According to DFT-PBEsol, tetragonal La3Sc3Tl2C2 (space group #115) (+3% biaxial strain parallel to (001)) has a perpendicular strain ε_⊥ along the (001) normal of -1.561 %.

At the DFT-PBEsol level, tetragonal ordered SnS0.25Se0.75 (space group #123) shows a V/N of 25.6 Å³ per atom.

At the DFT-PBEsol level, cubic Zr4CN3 (space group #221) (under 7.5 GPa pressure) shows a calculated E_g of 0.00 eV.

According to GW (G0W0 from PBE), BaTiO3 (space group Amm2) (-2.4% biaxial strain in the (001) plane) has a calculated direct band gap of 3.913 eV. Experiment gives unstrained BaTiO3 (tetragonal, P4mm) a smallest direct gap of 3.05 eV (single crystal, 298 K, from k^2 extrapolation, optical absorption edge).

According to PET-MAD-S 1.6+D3(BJ) (machine-learned potential), cinnabar-type HgSe (+1.5% biaxial strain parallel to (0001)) has a lowest ω_opt(Γ) (< 0 if imaginary) of 32.57 1/cm.

According to AM05, rhombohedral AuGaSTe (space group #160) has a D(E) averaged from about 0.2 eV below to about 0.2 eV above E_F of 0.135 states/eV per atom.

At the PBE+D3(BJ) level, trigonal ordered Ge0.5SiSn0.5C (space group #156) (+3.6% biaxial strain parallel to (0001)) shows a D(E) averaged from about 0.2 eV below to about 0.2 eV above E_F of 0.098 states/eV per atom.

According to DFT-HSE06, tetragonal SrPbZrTiO6 (space group #99) (in the BaPbZrTiO6 lattice) has a calculated E_g of 3.30 eV.